Calculated properties

Crystal; Symmetry; Case; Functional; Remark; Result
L12 Fe₃Pd; -; spin-unpolarized; SCAN; -; calculated band gap 0.0 eV
monoclinic ordered Ge₁.₅Si₁.₅N₄; Pm; (100) biaxial strain, ε_∥ = -1.5%, ε_⊥ = 0; LDA; -; effective mass of electrons 0.48 m₀
cubic Cu3 Ir1; Fm3̄m; -; PBE; -; lowest optical phonon frequency at Γ (imaginary shown as negative) 137.7 1/cm
MoPt2-type VPt₂; Immm; -; PBE; -; "average DOS within approximately ±0.2 eV of the Fermi level 0.715 states/eV per atom; average Fermi velocity 4.459 10⁵ m/s"
Ga6AsSb5; Cm; -; SCAN; doubtful: it includes the strain energy of another functional's geometry; heat of formation -0.2 eV atom⁻¹
PtPdSi2; Pmc21; +2% biaxial strain in the (001) plane; PBEsol; -; cell volume per atom 15 Å³/atom
orthorhombic Mo2 W1; Fmmm; uniaxial strain ∥ [010]: -2%; MACE-MPA-0 (machine-learned potential); -; cell volume per atom 16 Å³/atom
Hf6V7Ni; P63/mmc; -; PBE; -; cell volume per atom 17 Å³/atom
orthorhombic ordered YCo₄Ga₀.₅Al₀.₅; Cmmm; -; PBEsol; -; magnetization M 0.7 Bohr magnetons per atom
Sn2S3Se; P3m1; -0.5% biaxial strain in the (0001) plane; PBE+D3(BJ); -; "unit cell dimension a 3.690 Å; c-axis lattice parameter 11.80 Å; density 4.921 g cm⁻³; mean nearest-neighbour (NN) spacing 2.607 Å; minimum distance from Sn to its nearest neighbors 2.587 Å; longest Sn–neighbour distance in the first coordination sphere 2.684 Å"
monoclinic Ag1 Cu1 Ge1 Se3; Cm; -; PBE; -; "unit cell dimension a 13.49 Å; lattice parameter b 4.112 Å; c-axis lattice parameter 5.858 Å; density 5.451 g cm⁻³; mean nearest-neighbour (NN) spacing 2.450 Å; conventional unit cell angle β 115.6 deg"
GaAl2PAs2; P3m1; -3.6% biaxial strain in the (0001) plane, other dimensions held; PET-MAD-S 1.6 (machine-learned potential); -; "strain energy 34.74 meV atom⁻¹; mean in-plane stress σ_∥ (positive = tensile) -7.589 GPa"